neutral In–As bond hydrolysis in In(OH)₂(H₂O)–AsH₂ (InAs cluster model) in water (hydrolytic cleavage in neat water with 6 additional explicit waters) was studied in ωB97M-V/SMD//B3LYP-D4 (remark: this method missed its lab check; the metal has fewer neighbors than in many solids, so may react far more easily than its film; the metal may hold too few waters; ωB97M-V's barriers on metals are below measured ones), where its Gibbs energy barrier at 25 °C (largest rise from the reactants or any minimum reached first) equals 105.0 kJ/mol and its log10 of the Eyring rate per bond in s⁻¹ (25 °C, in pure water) equals -5.6.

Within r2SCAN on r2SCAN+rVV10 geometries, a surface O atom (bonded to H and Ga, and to Hf of the adsorbate; donating an H bond to O; level with the adsorbate-free surface's top heavy atom) beside reacted Hf(NMe2)4 (split into C6H18HfN3 (on O) and C2H7N (with H from the slab, with no bond to the surface)) on GaN(101̄0) surface with every topmost Ga capped by one OH and every topmost N by one H (adsorbate coverage of 1.01 per nm²) (remark: other products may be lower) is found to have a Bader charge of O (ground state) of -1.33 e and a Bader charge of O (with the core hole, counting its charge) of -0.84 e.

Within GGA-PBEsol, the band of the symmetric Ti-Cl stretch of Cl bonded to Rh and Ti (mixed with the Rh-Cl stretch of Cl bonded to Rh and Ti; one mode per cell) at the reacting site after the step TiCl4 → TiCl3* + Cl* on bare Rh(111) surface (simulation cell of 1.0 nm²) (remark: such values missed their lab check in r2SCAN+rVV10; the product may have lower forms) is found to have a harmonic wavenumber of 320 cm-1.

The reaction SnCl2(g) → SnCl2* (addition to dangling bonds; the Sn atom bridges the two sites) at the two atoms of one dimer (bare Ge and bare Ge) on otherwise Cl-terminated Si(001)-(2×1) (simulation cell of area 2.36 nm²) was studied in rev-vdW-DF2//r2SCAN+rVV10 (remark: not checked against measurements; one of the step's bonds has already formed), where its adsorption energy before reaction (negative if bound) equals -0.77 eV.

An O atom (bonded to 2 Ga and 1 Zn; 3.93 Å from the defect) at interstitial H (charge -1; as H on metal; nearest metals Zn at 1.7 Å, Zn at 1.9 Å, Zn at 2.5 Å, Zn at 2.8 Å and Zn at 3.1 Å) in non-crystalline In–Ga–Zn oxide with [In]:[Ga]:[Zn] = 2:1:3 was studied in LAK on r2SCAN geometries (remark: such values missed their lab check; a learned potential made the glass; usually not the lowest form at this charge; includes a lasting rearrangement of the glass), where its quadrupole coupling C_Q of ¹⁷O equals 4.55 MHz.

Within r²SCAN, CaNiIn₄ (space group No. 63) (remark: not checked against measurements) is found to have an electron-phonon coupling constant λ of 0.309, a transport electron-phonon coupling constant λ_tr (along a) of 0.296, a transport electron-phonon coupling constant λ_tr (along b) of 0.319, a transport electron-phonon coupling constant λ_tr (along c) of 0.325 and a logarithmic average phonon energy ω_log of 10.6 meV.

Within r²SCAN, a Ga atom (bonded to 5 O; 3.48 Å from the defect) at an O vacancy with one H 2.5 Å away (charge -1; as H on metal; the missing O was bonded to 3 Ga; the metals nearest to the vacant site are Ga at 1.1 Å, Ga at 1.6 Å, Ga at 2.5 Å, Ga at 3.1 Å and Ga at 3.4 Å) in amorphous Ga2O3 (remark: such values missed their lab check; a learned potential made the glass; metals trap two of the electrons) is found to have a quadrupole coupling C_Q of ⁷¹Ga of 13.8 MHz and a field-gradient asymmetry η of 0.45.

The etch step HBr(g) → Br (held as an anion, near the surface but with no covalent bond to it) + H (on 1 O) (HBr splitting its H-Br bond, starting over In and O) on hydroxylated bixbyite In₂O₃(111) with 3.4 bridging OH per nm² (in-plane cell area of 1.78 nm²) was studied in r2SCAN+rVV10, where its theoretical gap of the thin slab with its surface states (before the step) equals 1.73 eV and its theoretical gap of the thin slab with its surface states (with the products adsorbed) equals 1.67 eV.

The V_Al–Ar complex in Ti₂AlC (space group No. 194) (Ar coordination: 6 Ti + 6 Al) was studied in RPBE on rescaled r2SCAN geometries (remark: not checked against measurements), where its binding energy of interstitial Ar to the vacancy (positive if they attract, without zero-point energy) equals 3.56 eV and its binding energy of interstitial Ar to the vacancy (positive if they attract, with zero-point energy from r2SCAN) equals 3.57 eV.

Within HISS, oxygen vacancy (V_O) close to the interface between amorphous ZrO₂ and amorphous Al₂O₃ (5.4 Å into the amorphous ZrO2 from interface 1, total charge 0, reaction: the O vacancy + H2 → 2 H on its cations) (remark: one path at one site in one model; the H2 is bound to the site; not checked against measurements) is found to have an energy of the final state relative to the neutral site alone and H2 in the gas of -1.64 eV.

Within binary-encounter-Bethe (BEB) theory on Hartree-Fock orbitals with an ωB97M-V threshold, gaseous NbO(OH) (name: hydroxooxoniobium) (remark: not checked against measurements) is found to have a total electron-impact ionization cross section at 8 eV of 0.0551 Å², a total electron-impact ionization cross section at 10 eV of 0.522 Å², a total electron-impact ionization cross section at 12 eV of 0.956 Å² and a total electron-impact ionization cross section at 15 eV of 1.78 Å².

Within GGA-PBEsol, the band of the bend of OH bonded to Si (mixed with the rock of CH3 bonded to Si; the lower in wavenumber of 2 such; one mode per cell) at the reacting site after the step O-H* + SiMe3(NMe2) → O-SiMe3* + HNMe2 on α-quartz SiO2(0001) with 9.7 geminal silanols per nm² (1.4 nm² cell) (remark: not checked against measurements; the product may have lower forms; rough, from few k-points) is found to have an infrared intensity (per cell, summed over both in-plane directions) of 220 km/mol.